{"formula": "thortveitite-type In2Ge2O7", "sg": "C2/m", "case": "(010) surface, ending in In over 2 O, from the bulk band edges", "xc": "DFT-HSE06", "VBM depth below vacuum [eV]": 8.39}
{"formula": "triclinic Na₂MnP₂O₇(100) slab", "sg": "P1̄", "case": "O-terminated, with MnO beneath, from the bulk band edges", "xc": "DFT-HSE06", "VBM depth below vacuum [eV]": 5.59}
{"formula": "NaHgPO4", "sg": "Cmcm", "case": "(100) surface, ending in O over NaHgPO2, from the bulk band edges", "xc": "DFT-HSE06", "VBM depth below vacuum [eV]": 7.75}
{"formula": "type-I clathrate Si(110) slab", "case": "terminated by half a layer of Si, with Si and 2 Si beneath, from the bulk band edges", "xc": "DFT-HSE06", "VBM depth below vacuum [eV]": 5.86, "experiment": "Si (Fd-3m): ionisation energy = 5.3 eV (single crystal, (110) face, clean reconstructed surface)"}
{"formula": "orthorhombic BaLaCuO₃(010) slab", "sg": "Cmcm", "case": "Ba-terminated, with CuO₂ beneath, from the bulk band edges", "xc": "DFT-r2SCAN", "VBM depth below vacuum [eV]": 2.59}
{"formula": "Cu2BeSiSe4", "sg": "I-42m", "case": "(001) surface, ending in half a plane of Cu over 2 Se, from the bulk band edges", "xc": "DFT-r2SCAN", "VBM depth below vacuum [eV]": 4.40}
{"formula": "rhombohedral BeB₁₂C₂(101̄4) slab", "sg": "R3̄m", "case": "terminated by half a layer of Be, with 3 B beneath, from the bulk band edges", "xc": "DFT-r2SCAN", "VBM depth below vacuum [eV]": 5.29}
{"formula": "triclinic Cu₃Nb₂O₈(001) slab", "sg": "P1̄", "case": "terminated by half a layer of Cu, with O beneath, from the bulk band edges", "xc": "DFT-r2SCAN", "VBM depth below vacuum [eV]": 7.08}
{"formula": "hexagonal BaAl₂O₄(0001) slab", "sg": "P6₃", "case": "BaO-terminated, with Ba₃O₃ beneath, from the bulk band edges", "xc": "DFT-HSE06", "VBM depth below vacuum [eV]": 5.91}
{"formula": "orthorhombic AgInSeS(011) slab", "sg": "I2₁2₁2₁", "case": "S-terminated, with In beneath, from the bulk band edges", "xc": "DFT-HSE06", "VBM depth below vacuum [eV]": 6.28}
{"formula": "triclinic CuSeO₄·5H₂O(011) slab", "sg": "P1̄", "case": "terminated by O (out of OH₂), with 2 H (out of OH₂) and H beneath, from the bulk band edges", "xc": "r²SCAN+rVV10", "VBM depth below vacuum [eV]": 6.55}
{"formula": "10H-SiC", "sg": "P3m1", "case": "(10-10) surface, ending in SiC (out of Si3C3) over Si3C3, from the bulk band edges", "xc": "DFT-HSE06", "VBM depth below vacuum [eV]": 6.21, "experiment": "SiC (phase not stated): ionisation energy = 6.5 eV (approximate value)"}
{"formula": "Lu2Cu2O5", "sg": "Pna21", "case": "(001) surface, ending in half a plane of O over Cu, from the bulk band edges", "xc": "DFT-r2SCAN", "VBM depth below vacuum [eV]": 5.98}
{"formula": "triclinic C₂H₆K₃O₈P(100) slab", "sg": "P1̄", "case": "H-terminated, with half a layer of O and K beneath, from the bulk band edges", "xc": "r²SCAN+rVV10", "VBM depth below vacuum [eV]": 5.14}
{"formula": "triclinic Ba₇Fe(BO₃)₆(100) slab", "sg": "P1̄", "case": "B-terminated, with O beneath, from the bulk band edges", "xc": "DFT-r2SCAN", "VBM depth below vacuum [eV]": 5.22}
{"formula": "monoclinic BaCaCuO₃(001) slab", "sg": "C2/m", "case": "Ba-terminated, with O beneath, from the bulk band edges", "xc": "DFT-HSE06", "remark": "The ionisation energy lies outside the usual range, so it may be wrong", "VBM depth below vacuum [eV]": 2.23}
{"formula": "triclinic C₂₂H₂₀CuN₄O₆(110) slab", "sg": "P1̄", "case": "terminated by H (out of C₂H), with 2 H (out of C₂H₃), C (out of CH₂), H (out of OH₂), OH (out of OH₂), C, C, H, O, 2 H (out of CH₂), C₂H (out of C₂H₃), C₂H, 2 C (out of C₂H) and CN beneath, from the bulk band edges", "xc": "r²SCAN+rVV10", "VBM depth below vacuum [eV]": 5.23}
{"formula": "monoclinic Ag₂Cr₂GeS₆(010) slab", "sg": "C2/m", "case": "GeS₂-terminated, with AgCr beneath, from the bulk band edges", "xc": "DFT-HSE06", "VBM depth below vacuum [eV]": 7.02}
{"formula": "Ho2O2S", "sg": "P-3m1", "case": "(0001) surface, ending in O over Ho, from the bulk band edges", "xc": "DFT-r2SCAN", "remark": "4f levels left out", "VBM depth below vacuum [eV]": 5.57}
{"formula": "hexagonal BaZn(CO₃)F₂(0001) slab", "sg": "P6₃/m", "case": "ZnCO₃-terminated, with F beneath, from the bulk band edges", "xc": "DFT-HSE06", "VBM depth below vacuum [eV]": 7.93}
{"formula": "monoclinic SrCoGe₂O₆(110) slab", "sg": "C2/c", "case": "O-terminated, with CoO beneath, from the bulk band edges", "xc": "DFT-HSE06", "VBM depth below vacuum [eV]": 7.02}
{"formula": "MnV2O6", "sg": "C2/c", "case": "(110) surface, ending in O (out of VO) over V (out of VO) and 2 O, from the bulk band edges", "xc": "r²SCAN+U", "VBM depth below vacuum [eV]": 7.60}
{"formula": "monoclinic Pd(SeO₃)₂(001) slab", "sg": "P2₁/c", "case": "O-terminated, with Se beneath, from the bulk band edges", "xc": "DFT-HSE06", "VBM depth below vacuum [eV]": 7.99}
{"formula": "orthorhombic BaAg₂TiS₄(010) slab", "sg": "I222", "case": "terminated by 2 S, with BaAg₂Ti beneath, from the bulk band edges", "xc": "DFT-r2SCAN", "VBM depth below vacuum [eV]": 5.16}